crystal  space group  system  functional  remark  result
Zn5CdSnO8 (zinc cadmium tin oxide)  Immm  -  rSCAN  -  theoretical smallest direct gap 1.082 eV
Co-Ag-Al compound Co6AgAl2  Fmmm  -  DFT-r2SCAN  doubtful: it includes the strain energy of another functional's geometry  formation energy -0.04 eV per atom
GeO4Ti  P-4m2  -  SCAN  -  mean electron effective mass 0.39 electron masses
BaV3O8 (barium vanadium oxide)  C2/m  biaxially strained by -1% in the (001) plane  DFT-r2SCAN  -  net magnetic moment 0.08 μB per atom